Formula  Symmetry  System  Functional  Remark  Result
TaSi2  P6222  Ni migration by the vacancy mechanism, on Si's site, paired with a vacancy of Si, rich limits set by the pure elements or spontaneous vacancies, ignoring other compounds  PBEsol on r²SCAN geometries  the same calculation in r2SCAN missed its lab check; diffusion in real samples may be far faster  activation energy of diffusion with equilibrium vacancies, Ta-rich 2.67 eV; activation energy of diffusion with equilibrium vacancies, Si-rich 3.55 eV
NiAl  Pm-3m  Ni migration by the vacancy mechanism, self-diffusion, rich limits set by the pure elements or spontaneous vacancies, ignoring other compounds  r2SCAN meta-GGA  this method missed its lab check; an upper bound; diffusion in real samples may be far faster  activation energy of diffusion with equilibrium vacancies, Ni-rich 3.88 eV; activation energy of diffusion with equilibrium vacancies, Al-rich 2.82 eV